Compound, System, Method, Remark, Result
bare Co(0001), "C atom (in CH3Al; bonded to 3 H and Al) of reacted AlMe3 (split into CH3Al (on Co) and 2 × CH3 (on Co)), coverage 1.19 per nm²", RPBE ΔSCF on r²SCAN+rVV10 geometries, not checked against measurements; other products may be lower; the hole is probably overscreened in this small cell, "C 1s core-level shift with respect to C bound to 3 H and Al in gaseous TMA, after addition of the adsorbate-free surface work function -0.81 eV"
Si-terminated tetragonal MoSi2(112) with one Mo atom 3.1 Å below the surface replaced by Pd, -, BEEF-vdW on rescaled rev-vdW-DF2 geometries, the same calculation in rev-vdW-DF2 missed its lab check on pure metals, "E_sub (Pd replacing Mo, solid Pd and Mo as references) 1.33 eV; E_segr from a like site at 5.0 Å depth to this site (negative if exothermic) -0.49 eV"
α-cristobalite SiO2(101) with 4.9 single silanols per nm², "O atom (in C2H6InO3; bonded to C and O) of the adsorbed product of the step O-InMe2* + O3 → O-InMe(CH2-OOOH)* (earlier: InMe3 binds at O-H and loses Me as CH4), coverage 0.61 per nm²", PBEsol ΔSCF on r²SCAN+rVV10 geometries, not checked against measurements; the product may have lower forms, O 1s binding energy shift relative to O bonded to O in gas-phase O3 -2.56 eV
the first transition state in the aqueous cleavage of the Si-Si bond of SiH2-SiH2 in the ring SiH2(SiH2)5 (a cluster model of amorphous silicon) by OH⁻, "3 further explicit waters, etchant at 1 mol/L, associative path; at this point: Si-O forms", ωB97M-V/SMD//B3LYP-D4, -, Wiberg bond order between the central Si and the leaving Si 0.98; IAO net charge q(Si) of the central atom 0.31 e; IAO charge on the leaving Si 0.22 e; Wiberg bond index (WBI) for the incipient Si–O bond 0.16
clean silicon(001)-2×1 with its top two layers of germanium, "reaction Si2H6(g) → SiH3* + SiH3* (dissociative adsorption; the two halves go to neighbouring atoms of two dimers in one row) at whichever two nearby dimer atoms give the lowest path (bare Ge and bare Ge), 2.36 nm² surface cell", HSE06-D3(BJ)//r²SCAN+rVV10, not checked against measurements, "adsorption energy before reaction (negative if bound) -0.74 eV; ΔE_rxn from the separated reactants to the product -1.85 eV; energy of reaction from isolated reactants to product, at the best site identified -2.12 eV"
amorphous Si3N4 with 4.3 NH2 and 4.3 NH per nm², "reaction Mo(cht)(CO)3 → Mo(cht)(CO)2* + CO (Mo(cht)(CO)3 = tricarbonyl(cycloheptatriene)molybdenum), 1.16 nm² cell, gas at 10 Pa", transition-state theory on HSE06-D3(BJ)//r²SCAN+rVV10, not checked against measurements; its edge-sharing tetrahedra may be unusually reactive; one patch of a glass that a learned potential made; the slab has a lower form, Arrhenius activation energy for desorption of the gaseous product at 250 °C 0.10 eV; log10 of the first-order rate constant for desorption of the gaseous product in s⁻¹ at 250 °C 12.7
gas-phase reaction Ti(OtBu)4 + H2 → TiH(OtBu)3 + tBuOH, -, transition-state theory on ωB97M-V//PBE0-D3(BJ), not checked against measurements, log10 of the pseudo-first-order rate constant in s⁻¹ at 100 Pa of co-reactant and 200 °C -13.4; log10 of the pseudo-first-order rate constant in s⁻¹ at 100 Pa of co-reactant and 300 °C -10.5; log10 of the pseudo-first-order rate constant in s⁻¹ at 100 Pa of co-reactant and 400 °C -8.4
Ru(0001)/a-SiO2/Ru(0001) stack with 1.1 additional O atoms per nm², -, r2SCAN meta-GGA, one small model of the interface, Bader electrons gained by the electrode per unit interface area -1.57 per nm²